Calculated properties

Formula; Symmetry; Theory; Calculated bandgap [eV]
hexagonal Au2Ga2MgZr; P-6m2; r2SCAN meta-GGA; 0.00